First-principles data

compound & space group & method & result \\
\hline
monoclinic N5NbV3 & Cm & DFT (r2SCAN) & average distance d_avg from Nb to the 6 nearest atoms 2.089 Å; average distance d_avg from V to the 6 nearest atoms 2.059 Å \\
monoclinic As6Mo2NbTa & Cm & DFT (r2SCAN) & average distance d_avg from Nb to the 6 nearest atoms 2.612 Å; average distance d_avg from Ta to the 6 nearest atoms 2.603 Å \\
monoclinic C7Hf4Nb2Ta & Cm & DFT (r2SCAN) & average distance d_avg from Nb to the 6 nearest atoms 2.263 Å; average distance d_avg from Ta to the 6 nearest atoms 2.250 Å \\